Calculated properties

When a (111) slab of Cr [Im$\bar{3}$m] (d$_{slab}$ = 11.4 Å) is calculated with WC, the density of states within about 0.2 eV of the Fermi energy is 1.030 states/eV per atom.

We ran HSE03 on the $\mathrm{Mo_{W}}^{×}$ defect in ordered W$_{0.5}$Mo$_{0.5}$O$_3$ [P4mm] (32-site supercell) and found that its theoretical maximum gap around the Fermi energy is 0.802 eV and its theoretical occupied-unoccupied gap is 0.802 eV.

When luzonite-type In$_{0.25}$Ga$_{0.75}$P [P$\bar{4}$3m] is calculated with DFT (PBE), the bulk modulus B is 71 GPa.

We ran PBE+D3 on SnSi$_2$S$_5$O [P1] and found that its mixing enthalpy with respect to C2 SnSi$_2$O$_6$ and C2 SnSi$_2$S$_6$ is -8.217 meV per atom.